optPBE-vdW gives ZrSn3O8 (space group Cm) a volume of 14.8 Å³ per atom.